First-principles data

According to transition-state theory on r2SCAN+rVV10 (no better than guessing on published processes), the initial uptake of MoO2Cl2 with no inhibitor on bare TiN(100) versus amorphous HfO2 with 6.7 OH per nm² (precursor at 10 Pa) (remark: this method missed its lab check on sticking probabilities; first steps on ideal surfaces, not a film's selectivity; one patch of a glass that a learned potential made; this approach missed its lab check on selectivity; uptake on TiN(100) may be too high) has a base-10 logarithm of the TiN(100)-to-HfO2 uptake rate ratio at 250 °C of 0.0, a base-10 logarithm of the TiN(100)-to-HfO2 uptake rate ratio at 400 °C of 0.0 and a base-10 logarithm of the TiN(100)-to-HfO2 uptake rate ratio at 550 °C of 0.0.